HSE06-D3(BJ)//r2SCAN+rVV10 gives the reaction Ti(NMe2)4 → Ti(NMe2)3* + NMe2* (dissociative adsorption) on bare InAs(110) (1.57 nm² cell) (remark: r2SCAN+rVV10 missed its lab check on barriers; a higher saddle may lie on the way; the saddle covers only a later part of the step; the saddle covers only part of the step) a reverse barrier of 0.16 eV.

HSE06-D3(BJ)//r2SCAN+rVV10 with a ωB97M-V cluster correction gives the etch step (*O)SiF3 + HF(g) + H2O(g) → *OH + H2O(g) + SiF4(g) (HF breaking the last Si-O back bond, with H2O as the proton's relay; once the site has reacted with 2 HF) on α-quartz SiO$_2$(10-10) at 7.6 vicinal silanol groups/nm² (in-plane cell area of 1.31 nm²) (remark: r2SCAN+rVV10 missed its lab check on barriers; a higher saddle may lie on the way; a lower path may exist; the saddle covers only a later part of the step; the saddle covers only part of the step) an E$_a$,rev (from adsorbed products) of 0.89 eV.